{"compound": "NaLi2YP2", "space_group": "P-3m1", "method": "DFT (r2SCAN)", "ΔEf [eV per atom]": -1.1}
{"compound": "NaCl-type RaO", "method": "r2SCAN+rVV10", "density ρ [g/cc]": 8.68, "cohesive energy Ec [eV per atom]": 4.86}
{"compound": "Mn2NCl", "space_group": "Pna21", "method": "DFT-PBE", "total magnetic moment per atom [μ_B/atom]": 0.0}
{"compound": "trigonal Ge2Sb2Te5", "method": "r2SCAN+rVV10", "density ρ [g/cc]": 6.32, "cohesive energy Ec [eV per atom]": 3.00, "lab value": "density = 6.35 g/cm³ (trigonal, single crystal, X-ray density)"}
{"compound": "Mg2V3N5", "space_group": "P-1", "method": "DFT (r2SCAN)", "atomic volume [Å³/atom]": 9}
{"compound": "BeHF", "space_group": "Aem2", "method": "r2SCAN+rVV10", "theoretical lowest direct bandgap [eV]": 6.37}
{"compound": "PdPtI4", "space_group": "C2/c", "method": "r2SCAN+rVV10", "density ρ [g/cc]": 7.04, "formation energy with respect to competing phases [meV per atom]": 28, "cohesive energy Ec [eV per atom]": 2.92}
{"compound": "MgMn2Co4Zn", "space_group": "P4/mmm", "method": "DFT (r2SCAN)", "maximum local magnetic moment [Bohr magnetons]": 3.18, "magnetic polarization J [T]": 1.37, "magnitude of the spin polarisation of the Fermi-level density of states [%]": 41, "energy change from FM to the most stable non-FM ordering [meV per magnetic atom]": 52}
{"compound": "cubic K3Sb", "space_group": "Fm-3m", "method": "hybrid DFT (HSE06)", "theoretical lowest direct bandgap [eV]": 1.47, "lab value": "band gap = 1.4 eV (cubic, p-type photocathode)"}
{"compound": "Na5Nb2Se8I5", "space_group": "P1", "method": "hybrid DFT (HSE06)", "theoretical lowest direct bandgap [eV]": 1.72}
{"compound": "Y3ScO6", "space_group": "P2_1/m", "method": "DFT (r2SCAN)", "atomic volume [Å³/atom]": 14}
{"compound": "Sr4Ni2V2O11", "space_group": "R32", "method": "DFT (r2SCAN)", "density ρ [g/cc]": 4.96, "cohesive energy Ec [eV per atom]": 5.66}